Formula  Space group  Theory  n(Gd 5d) per atom summed over filled states  EF-referenced center of mass of the occupied Gd 5d partial DOS [eV]  n(Gd 4f) per atom summed over filled states  EF-referenced center of mass of the occupied Gd 4f partial DOS [eV]  n(Pd 4d) per atom summed over filled states  EF-referenced center of mass of the occupied Pd 4d partial DOS [eV]
intermetallic Gd4PdGa12  Im-3m  r2SCAN meta-GGA  2.4  -2.71  7.0  -5.23  9.2  -3.79